Computed values

r2SCAN+rVV10 with HSE06 band edges predicts that an In-on-Cd substitution (InCd) in ordered Mg0.2Cd0.8S [I-4] (at the allowed chemical potentials that minimize its formation energy) has a formation energy at the VBM for charge state +1 of -1.79 eV and a formation energy at the VBM for charge state 0 of 0.76 eV.